First-principles data

At the rev-vdW-DF2 level, an isolated sheet of trigonal ScGe₂SbS₅ [P3m1] (thickness of 2 layers) shows an average nearest-neighbor distance of 2.640 angstrom, a separation of the outermost nuclei along the surface normal of 27.81 angstrom and a mean interlayer distance of 15.34 angstrom.